Calculated properties

- trigonal Fe₂Pt₇ [P-31m], +0.5% uniaxial deformation along [0001]: MACE-MPA-0 (machine-learned potential) strain energy Es 0.317 meV per atom, applied uniaxial stress (σ > 0 for tension) 1.345 GPa
- orthorhombic ZrTe₅ [Cmcm], (001) biaxial strain, ε = -1%: r²SCAN+D3(BJ) strain energy Es 1.321 meV per atom, half-trace of the in-plane stress tensor (compression negative) -0.618 GPa